{"formula": "RaHf(BO3)2", "sg": "R-3c", "xc": "r²SCAN", "electron DOS effective mass [m_0]": 1.2, "N_C (300 K) [cm⁻³]": 3.2e+19, "energy separation to the next conduction band [eV]": 0.00, "effective hole mass [m_0]": 2.0, "hole density-of-states effective mass [m_0]": 2.3, "effective density of states in the valence band at room temperature [cm⁻³]": 8.9e+19}
{"formula": "trigonal TiTaSbO6", "sg": "P-31c, trigonal", "xc": "r²SCAN", "electron DOS effective mass [m_0]": 2.4, "N_C (300 K) [cm⁻³]": 9.1e+19, "energy separation to the next conduction band [eV]": 0.18, "effective hole mass [m_0]": 0.50, "hole density-of-states effective mass [m_0]": 0.48, "effective density of states in the valence band at room temperature [cm⁻³]": 8.5e+18}
{"formula": "rhombohedral HfS2", "sg": "R-3m, rhombohedral", "xc": "r2SCAN+rVV10", "electron DOS effective mass [m_0]": 1.5, "N_C (300 K) [cm⁻³]": 4.6e+19, "energy separation to the next conduction band [eV]": 2.88, "effective hole mass [m_0]": 0.86, "hole density-of-states effective mass [m_0]": 3.0, "effective density of states in the valence band at room temperature [cm⁻³]": 1.3e+20}
{"formula": "monoclinic Fe2V4O13", "sg": "P21/c, monoclinic", "xc": "r2SCAN+U", "electron DOS effective mass [m_0]": 10, "N_C (300 K) [cm⁻³]": 8.1e+20, "splitting between the lowest CB and the next like-spin CB [eV]": 0.00, "effective hole mass [m_0]": 11, "hole density-of-states effective mass [m_0]": 9.1, "effective density of states in the valence band at room temperature [cm⁻³]": 6.9e+20}